In5BN6 in Cm
functional: DFT (PBE)
computed energy separation between the highest filled and lowest empty states: 0.000 eV

(11-20)-oriented Ti2CN surface in #166, 7.5 Å thin film
functional: DFT (PBEsol)
work function: 3.70 eV

trigermanium tetranitride (Ge3N4) in #220, neutral N_{i} center, supercell of 28 atoms, under germanium-rich conditions
functional: SCAN
remark: doubtful: it includes the strain energy of another functional's geometry
energy of formation: 4.01 eV

In3Ga2P3As2 in #8, neutral V_{Ga} center (next to 3 As and 1 P), 30-atom cell, μ_i = μ_i(pure element)
functional: DFT-LDA
remark: doubtful: it includes the strain energy of another functional's geometry
energy of formation: 3.79 eV